Computed values

interstitial-type O defect near the boundary of non-crystalline Al2O3 on non-crystalline In3GaZn2O8, 2.4 Å into amorphous In3GaZn2O8 from interface 1, bonded to 2 Ga + 1 O at charge +2 and to 2 Ga + 1 Zn at charge -2
functional: HISS
remark: one site in one model; a metastable level in HSE06; not converged with the cell's size; its depth differs with its charge; the same calculation in HSE06 missed its lab check
thermodynamic transition level ε(-1/-2) relative to the valence band maximum of amorphous In3GaZn2O8: 1.29 eV

Fe on In's site near the interface of amorphous HfO2 on amorphous In3GaZn2O8, 0.7 Å into the amorphous In3GaZn2O8 from interface 2, at a site bonded to 6 O
functional: HSE06
remark: one site in one model; includes a wider rearrangement of the stack
thermodynamic transition level ε(+1/0) relative to the valence band maximum of amorphous In3GaZn2O8: 1.13 eV
E_CBM(a-In3GaZn2O8) − ε(+1/0): 1.14 eV
thermodynamic transition level ε(+1/0) relative to the valence band maximum of amorphous HfO2: 1.12 eV
E_CBM(a-HfO2) − ε(+1/0): 4.44 eV